Calculated properties

Sr2Ir3AgGa4 [P-4m2], neutral Ir-site vacancy (VIr) (4-fold site), 30-atom supercell, referenced to the pure elements / MACE-MPA-0 (machine-learned potential) / defect formation energy: 0.7 eV
EuAgP [P63/mmc], neutral N in an interstitial position (N_i), 24-atom supercell, referenced to the pure elements / DFT-r2SCAN / defect formation energy: 0.2 eV
AgCuIn4 [Cccm], neutral In-site vacancy (VIn) (site 1 of 2), 36-atom supercell, referenced to the pure elements / r²SCAN+SOC (remark: doubtful: it includes the strain energy of another functional's geometry) / defect formation energy: 0.7 eV
YSc4In3N8 [P2/m], neutral N-site vacancy (VN) (next to 3 In, 2 Sc and 1 Y), 32-atom supercell, referenced to the pure elements / DFT-HSE06 (remark: doubtful: it includes the strain energy of another functional's geometry) / defect formation energy: 2.9 eV